Simulation summary

Q: What does r²SCAN+rVV10 give for RbBaVS4 in P21/m?
A: The band gap pressure coefficient is -90.9 meV/GPa, the computed dE_g/d ln V is 1.63 eV, the computed hydrostatic deformation potential of the lowest direct gap (dE/d ln V) is 1.05 eV and the incompressibility K is 17.9 GPa.

Task: estimate the r2SCAN result for Cu3WO6 in Pa-3.
Answer: band gap pressure coefficient 8.1 meV/GPa, computed dE_g/d ln V -1.06 eV, computed hydrostatic deformation potential of the lowest direct gap (dE/d ln V) -1.15 eV, logarithmic derivative of the magnetic moment with respect to volume 0.41 and incompressibility K 131 GPa